First-principles data

formula	system	method	conduction band minimum below the vacuum level [eV]	lab value
ordered ZrSe₀.₂₅S₁.₇₅	2D sheet	HSE06@PBE	4.80	-
2H-AlN (101̄0)	10.9 Å film	PBEsol	3.08	AlN (P63mc): electron affinity = 1.9 eV